We ran PBEsol on the band of the O-H stretch of OH bonded to Ga and Si (one mode per cell) at the reacting site after the step Ga-O-H* + HfCl4 → Ga-O-HfCl3* + HCl (earlier: GaMe3 binds at O-H and loses Me as CH4, then H2O replaces the grafted group's Me with OH, releasing CH4 (twice)) on α-cristobalite SiO2(101) with 4.9 single silanols per nm² (1.6 nm² cell) (remark: such values missed their lab check in r2SCAN+rVV10; another conformer than in r2SCAN+rVV10; the product may have lower forms) and found that its harmonic normal-mode frequency is 3605 cm⁻¹.